Simulation summary

Ru(0001), with a quarter layer of O in hcp hollows (2×2), C atom (bonded to 3 H and Si; C-Si 1.90 Å) of intact adsorbed SiMe4, coverage 0.99 per nm²
functional: PBEsol ΔSCF on r2SCAN+rVV10 geometries
remark: not checked against measurements
core-level C 1s binding-energy shift (relative to C bonded to 3 H and Si in gaseous SiMe4, after adding the adsorbate-free surface's work function): -1.03 eV

α-quartz SiO$_2$ in P3$_2$21, $\mathrm{O_{i}}$–$\mathrm{Sn_{Si}}$ center, charge +1, spin 1/2, about C1 symmetry, nucleus: Si with 4 O at 1.58 to 1.74 Å, 2.32 Å from the atom with the most spin
functional: r2SCAN on HSE06 geometries
remark: the isotropic part lacks core polarization
isotropic ²⁹Si hyperfine coupling a: 13.9 MHz
axial ²⁹Si hyperfine coupling b (A∥ = a + 2b): -0.67 MHz

TiO$_2$ (anatase, 8 f.u.) with Ti partially replaced by 4 Al and 4 Sb, space group P2/c, lowest-energy configuration sampled, fully relaxed at zero pressure
functional: DFT (PBEsol)
remark: not checked against measurements
lowest zone-center optical phonon (24-atom cell, no LO-TO splitting): 82 cm-1
highest zone-center optical phonon (24-atom cell, no LO-TO splitting): 832 cm-1

gas-phase reaction Al(acac)I2 → Al(acac)I + I, acac: acetylacetonate
functional: rev-vdW-DF2//PBE0-D3(BJ)
remark: not checked against measurements
reaction enthalpy at 298 K: 341.0 kJ/mol

gas-phase reaction Al(iBu)3 → Al(iBu)2 + iBu
functional: ωB97M-V//PBE0-D3(BJ)
remark: not checked against measurements
bond dissociation enthalpy at 298 K: 343.8 kJ/mol
Gibbs energy of reaction at 298 K and 1 bar: 279 kJ/mol
Gibbs energy of reaction at 500 K and 1 bar: 232 kJ/mol
Gibbs energy of reaction at 700 K and 1 bar: 185 kJ/mol

In-Zn-O in the amorphous phase (In:Zn at. ratio 1:2), metal with the most spin at an O vacancy (charge +1)
functional: HSE06 on r2SCAN geometries
remark: not checked against measurements; a learned potential made the glass; this method's Ga and In couplings were 30 to 70% too small in two measured radicals; the isotropic part lacks core polarization; such forms are almost never the stable ones; most sites may ionize in a larger cell; some sites aren't minima in HSE06
isotropic ¹¹⁵In hyperfine coupling (mean over 12 sites where that is In): 2438 MHz
isotropic ¹¹⁵In hyperfine coupling (lowest of 12 sites where that is In): 1320 MHz
isotropic ¹¹⁵In hyperfine coupling (highest of 12 sites where that is In): 3959 MHz
scatter (1σ) of the isotropic ¹¹⁵In hyperfine coupling (over 12 sites where that is In): 687 MHz

alpha-TeO$_2$ in P4$_1$2$_1$2, $\mathrm{Y_{Te}}$ defect
functional: DD-RSH-CAM
remark: the host's gap may be too wide; this method missed its lab check
transition level above valence band (+3/+2): 0.57 eV
transition level below conduction band (+3/+2): 4.36 eV

gaseous AlEt2, name: diethylaluminium
functional: ωB97M-V//ωB97X-D3(BJ)
Al 3p share of the extra electron's orbital in the relaxed anion: 38 %
Al 3s share of the extra electron's orbital in the relaxed anion: 31 %
C 2p share of the extra electron's orbital in the relaxed anion: 12 %
H 1s share of the extra electron's orbital in the relaxed anion: 6 %
C 2s share of the extra electron's orbital in the relaxed anion: 4 %
share of the extra electron's orbital in the relaxed anion that lies outside the free atoms' occupied shells: 9 %